Calculations on the reaction NHN* → N2* + H* on Rh(211) with r2SCAN+rVV10//rev-vdW-DF2 (remark: not checked against measurements; the slab's lower magnetic state isn't used) yield a reaction energy with each species adsorbed separately of -0.55 eV.
Calculations on wurtzite-structure AlN with 33.3% of its cation sites occupied by Nd (stress-free, one quasi-random Al32Nd16N48 cell) with r2SCAN+rVV10 yield a Bader charge of Al (average) of 2.47 e, a Bader charge of Nd (average) of 1.83 e and a Bader charge of N (average) of -2.26 e.
With HSE06, we obtain for the copper interstitial (Cu_i) in α-Al2O3 (charge +2, spin 1/2, about Ci symmetry, nucleus: Cu with 6 O at 1.93 to 2.06 Å and 2 Al at 2.25 Å, part of the defect and with the most spin) (remark: not checked against measurements) an e²Qq/h for ⁶³Cu of 128 MHz and an electric field gradient asymmetry parameter of 0.17.
Calculations on the zirconium–hydrogen complex (Zr_Hf–H_i) in monoclinic HfO2 (P2_1/c) (net spin 1 μB at charge 0 and 0 μB at charge -1, in a metastable form at charge 0) with DD-r2SCAN (remark: one charge is never the lowest (negative U); such values missed their lab check) yield an emission linewidth at 0 K for electron capture by the 0 charge state of 0.64 eV.
With PBEsol, we obtain for monoclinic (P21/c) HfO2 with Ti on 12.5% of the cation sites (clamped to the polar phase's (001) plane at -2% biaxial strain, in its own lowest orientation, one quasi-random Hf28Ti4O64 cell) (remark: not checked against measurements) a mean strain-clamped static permittivity, electronic plus ionic of 19.5, an out-of-plane static dielectric constant (constant strain, long axis parallel to the film normal, twofold axis perpendicular to it) of 16.1, an ε_∞ (mean) of 5.29, a minimum principal static dielectric constant (clamped, constant strain) of 15.6, an intermediate principal static dielectric constant at constant strain of 21.1 and a largest principal low-frequency dielectric constant, clamped (fixed strain) of 21.9.
Calculations on a Cl atom (bonded to Si; Cl-Si 2.08 Å) of intact adsorbed SiCl4 on bare amorphous InGaZnO4 (coverage 0.86 per nm²) with r2SCAN ΔSCF on r2SCAN+rVV10 geometries (remark: not checked against measurements; one small patch, and a learned potential made the glass; at best metastable, as a reacted form is lower) yield an E_B(Cl 2p3/2) − E_B(Cl 2p3/2, Cl bonded to Si in SiCl4 gas) of -1.99 eV, an initial-state contribution to the chlorine 2p3/2 chemical shift from chlorine bonded to silicon in SiCl4 vapour of -0.79 eV and a final-state component ΔE_final of the Cl 2p3/2 shift from Cl bonded to Si in SiCl4 gas of -1.20 eV.
Calculations on the gas-phase reaction InMe2(NiPr2) → InHMe2 + iPrN=CMe2 with r2SCAN-D4//PBE0-D3(BJ) (remark: not checked against measurements) yield a reaction enthalpy ΔH_r at T = 298 K of 83.7 kJ/mol.
Calculations on CsCl-type LaZn (r2SCAN structure) with r2SCAN+SOC (remark: the lattice has imaginary phonons at 295 K in one or more functionals) yield a mean Fermi velocity v_F of 5.54 ×10⁵ m/s.
Calculations on polar orthorhombic (Pca21) Hf0.5Zr0.5O2 with Lu on 3.12% of the cation sites and Ta on 3.12% of the cation sites (stress-free, one quasi-random Hf15Zr15LuTaO64 cell) with HSE06 (remark: not checked against measurements) yield an ε_∞ (mean) of 4.56.
Calculations on adsorbed HCOO on Ru(0001) with optB88-vdW//rev-vdW-DF2 (remark: the same calculation in rev-vdW-DF2 missed its lab check) yield a formation energy w.r.t. H2O(g) + CH4(g) + H2(g) of 0.54 eV.
With B2GP-PLYP-D3(BJ)//ωB97X-D3(BJ), we obtain for the gas-phase reaction e + IrH(CO)4 → Ir(CO)4 + H⁺ + 2e (remark: not checked against measurements) a 0 K thermochemical limit for the reaction of 16.70 eV.
With r2SCAN, we obtain for an In atom (bonded to 5 O; 3.98 Å from the defect) at an O vacancy (charge +2; the missing O was bonded to 2 In, 1 Ga and 1 Zn; nearest metals Zn at 2.0 Å, In at 2.2 Å, Ga at 2.3 Å, In at 2.6 Å and Zn at 3.1 Å) in a-InGaZnO (In:Ga:Zn = 4:2:3) (remark: such values missed their lab check, which had only other elements; a learned potential made the glass) a C_Q(¹¹⁵In) of -351 MHz and a quadrupolar asymmetry parameter η_Q of 0.85.
Calculations on gaseous SiF3(OiPr) (name: trifluoro(isopropoxy)silane) with CCSD(T)//ωB97X-D3(BJ) (remark: not checked against measurements) yield a vertical ionization potential of 11.66 eV and an adiabatic ionization energy (AIE) of 10.58 eV.
With rev-vdW-DF2//r2SCAN+rVV10, we obtain for the reaction AsH2* → AsH* + H* (decomposition of an adsorbed fragment; the group's H moves to a surface Si atom that is bonded to its site, and its As atom bonds to a surface Si atom that is bonded to its site) at neighbouring atoms of two dimers in one row (Si-AsH2 and Si-H) on otherwise clean Si(001)-2×1 (2.36 nm² cell) (remark: not checked against measurements; a state with two lone dangling bonds may have a lower, spin-polarized form; the reference surface isn't in its lowest form) a reaction energy ΔE of -0.37 eV.
Calculations on an aluminum dopant on a germanium site (Al_Ge) in α-quartz GeO2 (P3_121) (charge -1) with r2SCAN (remark: such values missed their lab check) yield an O 1s core-electron binding energy shift ΔCEBE referenced to defect-free bulk (initial-state model, mean of 2 atoms at a distance of 1.7 Å from the defect centre) of -1.86 eV, an O 1s core-electron binding energy shift ΔCEBE referenced to defect-free bulk (initial-state model, mean of 2 atoms at a distance of 1.8 Å from the defect centre) of -1.88 eV, a Ge 2p core-electron binding energy shift ΔCEBE referenced to defect-free bulk (initial-state model, mean of 4 atoms at a distance of 3.1 Å from the defect centre) of -0.96 eV, an initial-state O 1s core-level binding energy shift relative to the pristine crystal, averaged over 2 atoms at 3.4 Å from the defect center (lower value of 2 inequivalent site types at that distance) of -0.75 eV, an initial-state O 1s core-level binding energy shift relative to the pristine crystal, averaged over 2 atoms at 3.4 Å from the defect center (higher value of 2 inequivalent site types at that distance) of -0.57 eV and an O 1s core-electron binding energy shift ΔCEBE referenced to defect-free bulk (initial-state model, mean of 2 atoms at a distance of 3.7 Å from the defect centre) of -0.69 eV.
With ωB97M-V//ωB97X-D3(BJ), we obtain for the gas-phase dissociative electron attachment e⁻ + Si(NMe2) → Si + NMe2⁻ (remark: not checked against measurements) a 0 K thermochemical limit for the reaction of 3.47 eV.